| compound | space group | system | theory | average volume per atom [A^3/atom] |
|---|---|---|---|---|
| Bi12HfO20 | I23, #197 | +3.6% (001) biaxial strain | GGA-PBEsol | 16.9 |